Computed values

Calculations on BaSrHfS4 (space group P21/m) with HSE06 yield a volume per atom of 29.3 Å^3/atom.